Calculated properties

We ran DFT-PBEsol on the (110) surface of CoCu2Ti (space group P4mm) (8.6 Å film) and found that its E_surf is 1.74 J m⁻².
When a (001) slab of TiAu2 (space group I4/mmm, No. 139) (slab thickness = 8.5 Å) is calculated with PET-OMat-S (machine-learned potential), the E_surf is 1.55 J m⁻².
We ran MACE-MPA-0 (machine-learned potential) on the (001) surface of CoB (space group Pnma) (5.8 Å film) and found that its E_surf is 2.54 J m⁻².
We ran DFT-PBE on a (010) slab of In2GaP2As (space group Imm2, No. 44) (slab thickness = 12.2 Å) (remark: doubtful: it includes the strain energy of another functional's geometry) and found that its E_surf is 0.62 J m⁻².
We ran WC on a (110) slab of MoSi2-type TaNi2 (slab thickness = 11.2 Å) (remark: doubtful: it includes the strain energy of another functional's geometry) and found that its E_surf is 2.36 J m⁻².
When a (110) slab of zircon-type YPO4 (slab thickness = 4.9 Å) is calculated with SevenNet-l3i5 (machine-learned potential), the E_surf is 0.83 J m⁻².
We ran DFT-PBE on a (10-10) slab of GaSc2N3 (space group P-3m1, No. 164) (slab thickness = 8.2 Å) and found that its E_surf is 2.57 J m⁻².
We ran PET-OMAD-S (machine-learned potential) on a (001) slab of cassiterite (SnO2) (slab thickness = 9.7 Å) and found that its E_surf is 1.94 J m⁻².
When a (110) slab of ZrMoSi (space group Fmmm, No. 69) (slab thickness = 8.8 Å) is calculated with DFT-PBE, the E_surf is 2.22 J m⁻².
We ran DFT-r2SCAN on a (110) slab of rocksalt EuO (slab thickness = 8.8 Å) (remark: doubtful: it includes the strain energy of another functional's geometry) and found that its E_surf is 1.17 J m⁻².
We ran DFT (LDA) on a (11-20) slab of Ti2ZrCN2 (space group P3m1, No. 156) (slab thickness = 7.7 Å) (remark: doubtful: it includes the strain energy of another functional's geometry) and found that its E_surf is 3.35 J m⁻².
When a (100) slab of Ba5P4 (space group Pnma, No. 62) (slab thickness = 8.3 Å) is calculated with DFT-PBEsol, the E_surf is 0.53 J m⁻².
When a (001) slab of W3Ge2Si4 (space group C2/m, No. 12) (slab thickness = 4.5 Å) is calculated with rSCAN (remark: doubtful: it includes the strain energy of another functional's geometry), the E_surf is 2.12 J m⁻².
We ran DFT-PBE on the (001) surface of Mo2Fe (space group Fmmm) (6.4 Å film) (remark: doubtful) and found that its E_surf is 2.91 J m⁻².
When the (11-20) surface of InGaPSb (space group R3m) (4.2 Å film) is calculated with optB88-vdW (remark: doubtful: it includes the strain energy of another functional's geometry), the E_surf is 0.38 J m⁻².
We ran DFT-r2SCAN on a (11-20) slab of Zn5S3Se2 (space group R3m, No. 160) (slab thickness = 3.9 Å) (remark: doubtful: it includes the strain energy of another functional's geometry) and found that its E_surf is 0.38 J m⁻².
We ran DFT-PBEsol on a (010) slab of GaAl2N3 (space group Imm2, No. 44) (slab thickness = 4.7 Å) and found that its E_surf is 2.50 J m⁻².
When the (010) surface of RhCo (space group Amm2) (3.7 Å film) is calculated with DFT-PBEsol, the E_surf is 2.71 J m⁻².
We ran DFT-r2SCAN on the (11-20) surface of rhombohedral Sb (space group R-3m) (10.9 Å film) and found that its E_surf is 0.44 J m⁻².
We ran DFT-PBE on a (0001) slab of trigonal Te (space group P3_121, No. 152) (slab thickness = 10.0 Å) (remark: doubtful: it includes the strain energy of another functional's geometry) and found that its E_surf is 0.40 J m⁻².
We ran DFT-PBE on the (001) surface of La2SO6 (space group C2/c) (8.1 Å film) and found that its E_surf is 0.67 J m⁻².
When the (010) surface of SnMgO2 (space group P21/m) (7.0 Å film) is calculated with DFT-r2SCAN (remark: doubtful: it includes the strain energy of another functional's geometry), the E_surf is 0.86 J m⁻².
When the (10-10) surface of hcp Sc (space group P63/mmc) (8.6 Å film) is calculated with DFT-PBE, the E_surf is 1.21 J m⁻².
When the (11-20) surface of CuInS2 (space group P3m1) (5.9 Å film) is calculated with DFT-PBE, the E_surf is 0.31 J m⁻².
We ran DFT-PBEsol on a (100) slab of PdSeS (space group Pca2_1, No. 29) (slab thickness = 8.8 Å) and found that its E_surf is 0.61 J m⁻².
When a (100) slab of ScBS3 (space group I-4m2, No. 119) (slab thickness = 3.4 Å) is calculated with DFT-PBEsol, the E_surf is 0.51 J m⁻².
When a (110) slab of zircon-type BNbO4 (slab thickness = 8.8 Å) is calculated with MACE-MPA-0 (machine-learned potential), the E_surf is 1.25 J m⁻².
When a (110) slab of NiCuAl2 (space group P4/mmm, No. 123) (slab thickness = 4.1 Å) is calculated with DFT-PBE, the E_surf is 1.27 J m⁻².
When a (11-20) slab of Al2CTe (space group R3m, No. 160) (slab thickness = 3.6 Å) is calculated with WC (remark: doubtful: it includes the strain energy of another functional's geometry), the E_surf is 0.61 J m⁻².
We ran ADP (force field) on a (111) slab of Ni (space group Fm-3m, No. 225) (slab thickness = 6.0 Å) and found that its E_surf is 2.00 J m⁻². In experiments on Ni (Fm-3m), the mean surface energy is 1.86 J/m² (in ultra high vacuum or helium).
When a (10-10) slab of PdAuSn2 (space group P-3m1, No. 164) (slab thickness = 14.6 Å) is calculated with DFT-r2SCAN (remark: doubtful: it includes the strain energy of another functional's geometry), the E_surf is 0.81 J m⁻².
We ran DFT-PBEsol on the (001) surface of Ti2MoSi6 (space group C222) (12.9 Å film) and found that its E_surf is 2.19 J m⁻².